Computed values

filled skutterudite Fe<sub>4</sub>LaSb<sub>12</sub> was studied in DFT (r2SCAN), where its electron occupation of the 5d subshell per lanthanum atom equals 2.2, its occupied La 5d band center relative to the Fermi level equals -3.38 eV, its electron occupation of the 4f subshell per lanthanum atom equals 0.3, its occupied La 4f band center relative to the Fermi level equals -1.51 eV, its electron occupation of the 3d subshell per iron atom equals 7.1 and its occupied Fe 3d band center relative to the Fermi level equals -1.65 eV.
Within DFT (r2SCAN), trigonal IrYCaO<sub>6</sub> in P-31c is found to have an electron occupation of the 4d subshell per yttrium atom of 1.1, an occupied Y 4d band center relative to the Fermi level of -3.35 eV, an electron occupation of the 5d subshell per iridium atom of 5.8, an occupied Ir 5d band center relative to the Fermi level of -5.81 eV, an electron occupation of the 2p subshell per oxygen atom of 4.9 and an occupied O 2p band center relative to the Fermi level of -2.77 eV.
Within DFT (r2SCAN), CaMg14Cu in Amm2 is found to have an electron occupation of the 3d subshell per copper atom of 9.9 and an occupied Cu 3d band center relative to the Fermi level of -2.82 eV.
Within DFT (r2SCAN), hexagonal K<sub>3</sub>SiNO<sub>3</sub>F<sub>6</sub> in P6<sub>3</sub>/mmc is found to have an electron occupation of the 3p subshell per potassium atom of 6.0, a K 3p-band center vs. VBM (occupied states) of -11.31 eV, an electron occupation of the 3p subshell per silicon atom of 0.6, a Si 3p-band center vs. VBM (occupied states) of -5.90 eV, an electron occupation of the 2p subshell per nitrogen atom of 1.8 and a N 2p-band center vs. VBM (occupied states) of -7.53 eV.
tetragonal NiSmSb<sub>2</sub> in P4/nmm was studied in DFT (r2SCAN), where its electron occupation of the 5p subshell per antimony atom equals 3.5 and its occupied Sb 5p band center relative to the Fermi level equals -3.24 eV.
Within DFT (r2SCAN), tetragonal TaInMg<sub>2</sub>N<sub>4</sub> in I-42m is found to have an electron occupation of the 2p subshell per nitrogen atom of 4.5 and a N 2p-band center vs. VBM (occupied states) of -1.73 eV.
orthorhombic NH<sub>4</sub>TiOF<sub>3</sub> in Pma2 was studied in r2SCAN+rVV10, where its electron occupation of the 2p subshell per oxygen atom equals 4.9, its O 2p-band center vs. VBM (occupied states) equals -1.00 eV, its electron occupation of the 2p subshell per fluorine atom equals 5.6 and its F 2p-band center vs. VBM (occupied states) equals -2.98 eV.
Zr2Zn16Ga in R3m was studied in DFT (r2SCAN), where its electron occupation of the 4d subshell per zirconium atom equals 3.8, its occupied Zr 4d band center relative to the Fermi level equals -2.15 eV, its electron occupation of the 3d subshell per zinc atom equals 10, its occupied Zn 3d band center relative to the Fermi level equals -8.18 eV, its electron occupation of the 4s subshell per gallium atom equals 1.6 and its occupied Ga 4s band center relative to the Fermi level equals -7.13 eV.